Simulation summary

ZnAl3 in Pm-3m; r2SCAN; magnetization M 0.00 Bohr magnetons per atom
manganese(II) bromide (MnBr2) in P-3m1; r2SCAN+U; magnetization M 0.00 Bohr magnetons per atom
zinc cyanamide (ZnCN2) in P42/mmc; PBEsol; magnetization M 0.00 Bohr magnetons per atom
Pb2GeBr6 in P31m; r2SCAN+rVV10; magnetization M 0.00 Bohr magnetons per atom
CaHAsO4·2H2O in Cc; r2SCAN+rVV10; magnetization M 0.00 Bohr magnetons per atom
Na6HSe2F in Fm-3m; r2SCAN+rVV10; magnetization M 0.00 Bohr magnetons per atom
lithium metaborate (LiBO2) in Ima2; HSE06; magnetization M 0.00 Bohr magnetons per atom
beta-TeO2 in Pbca; r2SCAN+rVV10; magnetization M 0.00 Bohr magnetons per atom
Na2ZnSb4 in I-42d; PBE; magnetization M 0.00 Bohr magnetons per atom
SrPdCd2 in Cmcm; PBEsol; magnetization M 0.00 Bohr magnetons per atom
NaLiSbBr4 in I-4m2; r2SCAN+rVV10 (remark: the magnetic order is undecided); magnetization M 0.00 Bohr magnetons per atom
MgNiAl2 in Fm-3m; r2SCAN; magnetization M 0.00 Bohr magnetons per atom
WRu2B5 in P3m1; r2SCAN; magnetization M 0.00 Bohr magnetons per atom
SrMgPd in P-62m; r2SCAN; magnetization M 0.00 Bohr magnetons per atom
TlLuF6 in R-3; r2SCAN; magnetization M 0.00 Bohr magnetons per atom
SrPdAs in P63/mmc; r2SCAN; magnetization M 0.00 Bohr magnetons per atom
NaBaAu4 in F-43m; r2SCAN; magnetization M 0.00 Bohr magnetons per atom
Sr4AlGe3 in Pmm2; r2SCAN; magnetization M 0.00 Bohr magnetons per atom
CdZnSe2 in R3m; r2SCAN+rVV10; magnetization M 0.00 Bohr magnetons per atom
Rh2Se3 in R-3c; r2SCAN; magnetization M 0.00 Bohr magnetons per atom
CuAl4Sb3Te2 in I-4m2; r2SCAN; magnetization M 0.00 Bohr magnetons per atom
Zr(TeO3)2 in P21; r2SCAN; magnetization M 0.00 Bohr magnetons per atom
perovskite ErRhO3; r2SCAN (remark: 4f moments left out); magnetization M 0.00 Bohr magnetons per atom
Sr2ScTaO6 in C2/m; r2SCAN; magnetization M 0.00 Bohr magnetons per atom
KTl2 in Fd-3m; r2SCAN; magnetization M 0.00 Bohr magnetons per atom
NiPtInSb in P3m1; r2SCAN; magnetization M 0.00 Bohr magnetons per atom
Ba2Ca2Hg in I4/mmm; r2SCAN; magnetization M 0.00 Bohr magnetons per atom
Zr2Ag in I4/mmm; r2SCAN; magnetization M 0.00 Bohr magnetons per atom
elpasolite CLLC in Fm-3m; r2SCAN+rVV10; magnetization M 0.00 Bohr magnetons per atom
LiNbRhAl in P4/nmm; r2SCAN; magnetization M 0.00 Bohr magnetons per atom
PdAlO2 in P63/mmc; r2SCAN; magnetization M 0.00 Bohr magnetons per atom
Ba4GeTe2 in Cc; r2SCAN; magnetization M 0.00 Bohr magnetons per atom